First-principles data

Within PET-MAD-S 1.6+D3(BJ) (machine-learned potential), AlB7P8 in P-6m2 (under 4.5 GPa pressure) is found to have an average volume per atom of 14.9 Å³ per atom. MoSeTe in P3m1 (at 2 GPa) was studied in r2SCAN+rVV10, where its average volume per atom equals 22.1 Å³ per atom. Within DFT (PBEsol), beta-HgS is found to have a unit cell dimension a of 5.896 Å, a calculated density of 7.540 g/cm3 and a mean nearest-neighbor separation of 2.553 Å. When HgS (F-43m) is measured, a = 5.852 Å (β) and the density is 7.712 g/cm³ (sphalerite, 298 K, X-ray density). Within PET-OMat-S (machine-learned potential), CoNi2Si6 in Immm is found to have a heat of formation of -0.41 eV atom⁻¹. Within DFT (PBEsol), ordered In0.5Ga0.5Sb in P3m1 (ε_biax = -1% in the (0001) plane) is found to have a wavenumber of the lowest-lying optical phonon at the Brillouin zone centre (negative if imaginary) of 30.00 cm⁻¹. InK3Cl6 in Fm-3m (under 4.5 GPa pressure) was studied in r2SCAN meta-GGA (remark: doubtful), where its directionally averaged hole effective mass (harmonic mean) equals 1.713 m0. Within SCAN, WHfN in Cm is found to have a calculated E_gap of 0.00 eV. Within DFT (PBEsol), ordered Ta0.5Nb0.5C in P-6 (under uniaxial strain of +1.5% in the [0001] direction) is found to have a DOS near EF (about ±0.4 eV) of 0.556 states/eV per atom.